rSCAN gives orthorhombic TaNb3As2Sb2 (space group Pmm2, orthorhombic) (remark: doubtful: it includes the strain energy of another functional's geometry) a formation energy of -0.43 eV/atom.
PBE gives orthorhombic Mg2CuZnO4 (space group Amm2, orthorhombic) a formation energy of -1.74 eV/atom.
PBEsol gives cubic CsMnH3 (space group Pm-3m, cubic) a formation energy of 0.12 eV/atom.
PBE gives ScTe (space group P63/mmc) (remark: doubtful: it includes the strain energy of another functional's geometry) a formation energy of -1.16 eV/atom.
LDA predicts that ZrHf4N5 (space group I4/mmm) has a formation energy of -2.21 eV/atom.
r2SCAN predicts that rhombohedral BiAlO3 (space group R3m, rhombohedral) (remark: doubtful: it includes the strain energy of another functional's geometry) has a formation energy of -2.31 eV/atom.
PBE predicts that ZrMoS4 (space group P-6m2) (remark: doubtful: it includes the strain energy of another functional's geometry) has a formation energy of -1.05 eV/atom.
r2SCAN predicts that K2OsMoO6 (space group P4/mmm) has a formation energy of -1.85 eV/atom.
PBEsol gives rhombohedral SrSc2NbO6 (space group R32, rhombohedral) a formation energy of -2.98 eV/atom.
Measurements on BN (hexagonal, P63/mmc) find a formation enthalpy of -252.5 kJ/mol (298 K). PET-MAD-S 1.6 (machine-learned potential) gives hexagonal boron nitride (BN) (space group P6_3/mmc, hexagonal) (started as NiAs type) (remark: doubtful: it includes the strain energy of another functional's geometry) a formation energy of 0.57 eV/atom.
rSCAN predicts that ZrSnO4 (space group Pnc2) has a formation energy of -2.82 eV/atom.
PET-OMat-S (machine-learned potential) gives cubic TaSi3Ge4 (space group P-43m, cubic) a formation energy of 0.40 eV/atom.
PET-OMat-S (machine-learned potential) predicts that Ge2SbGaS5 (space group P3m1) (remark: doubtful: it includes the strain energy of another functional's geometry) has a formation energy of -0.28 eV/atom.
PBE predicts that rhombohedral KVSe2 (space group R3m, rhombohedral) (remark: doubtful: it includes the strain energy of another functional's geometry) has a formation energy of -0.86 eV/atom.
PBE+D3 predicts that tetragonal BaIn2 (space group P4/nmm, tetragonal) has a formation energy of -0.50 eV/atom.
r2SCAN gives Ti3TaNb2C6 (space group P-6m2) (remark: doubtful: it includes the strain energy of another functional's geometry) a formation energy of -0.15 eV/atom.
PBE+rVV10L predicts that tetragonal CrFeZnAl (space group P4mm, tetragonal) has a formation energy of 0.04 eV/atom.
PBE gives rhombohedral PbSnS2 (space group R-3m, rhombohedral) a formation energy of -0.48 eV/atom.
PBE+U predicts that V6PbO15 (space group Cm) has a formation energy of -2.29 eV/atom.
Experimentally, GaTe (C2/m) has a formation enthalpy of -78.8 kJ/mol (298 K, calorimetry). revPBE+D3(BJ) gives h-gallium(II) telluride a formation energy of -0.32 eV/atom.
LDA gives Y2Sc3N5 (space group Immm) (remark: doubtful: it includes the strain energy of another functional's geometry) a formation energy of -2.15 eV/atom.
vdW-DF-C09 predicts that monoclinic AuAg7InSb (space group Pm, monoclinic) (remark: doubtful) has a formation energy of 0.05 eV/atom.
vdW-DF-cx gives NbHfSTe3 (space group P3m1) a formation energy of -0.79 eV/atom.
PBE predicts that Sc2In2AlN5 (space group Cm) (remark: doubtful: it includes the strain energy of another functional's geometry) has a formation energy of -0.77 eV/atom.
PBE predicts that monoclinic ordered Si0.5Ge0.5 (space group Cm, monoclinic) (remark: doubtful: it includes the strain energy of another functional's geometry) has a formation energy of 0.04 eV/atom.
MACE-MPA-0 (machine-learned potential) gives monoclinic Ta6WB7 (space group C2/m, monoclinic) a formation energy of -0.62 eV/atom.
optB86b-vdW predicts that monoclinic NbTi3O8 (space group C2/m, monoclinic) (remark: doubtful: it includes the strain energy of another functional's geometry) has a formation energy of -3.10 eV/atom.
PBE+U predicts that Rb3Co2F7 (space group Fmm2) has a formation energy of -2.70 eV/atom.
LDA gives rhombohedral Na2TaNbO6 (space group R-3, rhombohedral) a formation energy of -2.94 eV/atom.
PBEsol gives trigonal Hf5VC4 (space group P-3m1, trigonal) a formation energy of -0.67 eV/atom.
LAK predicts that orthorhombic VPt2Si3 (space group Pmc2_1, orthorhombic) (remark: doubtful: it includes the strain energy of another functional's geometry) has a formation energy of -0.55 eV/atom.
SCAN predicts that cubic SnSi2 (space group Fm-3m, cubic) (remark: doubtful: it includes the strain energy of another functional's geometry) has a formation energy of 0.91 eV/atom.